Calculated properties

1. BaMg2LaCo in P4/mmm, neutral Co-site vacancy (VCo), 30-atom cell: r²SCAN density of states within about 0.4 eV of the Fermi level 0.690 states/eV per atom
2. Sr2AuCu(100) surface in P21/m, 11.5 Å film: r²SCAN mean distance to the nearest neighbour 2.872 Å, distance between the film's outermost nuclei 9.232 Å, shortest distance between two atoms 2.607 Å
3. LaCu4AsP2 in P4/nmm, neutral Cu-on-La antisite, 32-atom cell, from the pure elements: PBEsol formation energy 4.7 eV
4. CaAu2GaAl in I-4m2, (100) surface, 6.2 Å film: AM05 work function 3.4 eV
5. In4NP3 in Pmm2, neutral In-site vacancy (VIn) (next to 1 N), 32-atom cell, from the pure elements: N12 (remark: doubtful: it includes the strain energy of another functional's geometry) formation energy 4.5 eV
6. IrZn2Ge, slab model of the (0001) surface, about 8 Å thick (on the ordered crystal's own axes), with Cd for the outermost Zn: HSE06 theoretical band gap 0.0 eV
7. La2Ru2CGe2 in C2/m, B on the C site (BC), 1 in 4: HSE06 density of states within about 0.4 eV of the Fermi level 0.341 states/eV per atom
8. Nb2Mo4IrRh in Pm: HISS density of states within about 0.4 eV of the Fermi level 0.721 states/eV per atom
9. Ca5Ir3O12 in P-62m, Mn on the Ir site (MnIr), 1 in 6: r²SCAN (remark: doubtful: the cells may be in different spin or electronic states, so their differences needn't come from the stated change) density of states within about 0.4 eV of the Fermi level 0.277 states/eV per atom
10. Y2NiGe2 in C2/m: PET-OMat-S (machine-learned potential) shear modulus (Hill average) 52.63 GPa, Young's modulus (Hill average) 132.2 GPa, highest zone-centre vibration of the computed cell 247.6 cm⁻¹, Poisson's ratio (Hill average) 0.256, longitudinal speed of sound in a polycrystal 5.021 km/s, transverse speed of sound in a polycrystal 2.877 km/s
11. Hf3N in P6322, neutral Ne at an interstitial site (Ne(i)), 24-atom cell: LDA+SOC (remark: doubtful: the average over energy may be far from the value at the Fermi level itself, and can even change the other way) density of states within about 0.4 eV of the Fermi level 0.529 states/eV per atom
12. Sr2ZnO3(001) surface in C2/c, 11.8 Å film: r²SCAN ionization potential 4.6 eV